A sheet of CrMoO6 (+1% biaxial strain in its plane) was studied in DFT-PBEsol (remark: doubtful), where its E_vac − E_VBM equals 8.70 eV.
rhombohedral Ga1 In1 O3 (space group R3c, No. 161) (+3% (0001) biaxial strain) was studied in DFT-PBE, where its strain perpendicular to the (0001) plane equals -2.267 %.
Within WC, fluorite-type platinum dialuminide is found to have an elastic modulus C44 of 42.53 GPa, a Poisson's ratio from the Hill-averaged bulk and shear moduli of 0.362, a longitudinal wave speed c_L in a polycrystal of 4.787 km/s, a transverse acoustic velocity v_T in polycrystalline form of 2.224 km/s and a Debye temperature from elastic constants of 288.1 K.
Within SevenNet-0 (machine-learned potential), tetragonal Ag4 Cl3 F1 (space group P4/mmm, No. 123) (-1% (110) biaxial strain) is found to have an average volume per atom of 20.8 Å^3/atom.
monoclinic ordered Sn₁.₅Si₁.₅N₄ (space group C2, No. 5) was studied in DFT-r2SCAN, where its ⟨d⟩ from the Sn site to its 4 NNs equals 2.032 Å.
Within WC, trigonal Al3 As1 P2 (space group P3̄m1, No. 164) is found to have a density of electronic states g(E) within roughly 0.2 eV on either side of the Fermi level of 0.304 states/eV per atom.
Within DFT-PBE, K2TeOF4 (space group Cmcm) is found to have a computed energy gap of 4.91 eV.
tetragonal Al7 Cu2 Ru5 (space group P4/mmm, No. 123) (+0.8% (001) biaxial strain) was studied in DFT-PBEsol, where its strain-induced change in total energy equals 1.628 meV per atom and its ⟨σ_∥⟩ (tension positive) equals 2.605 GPa.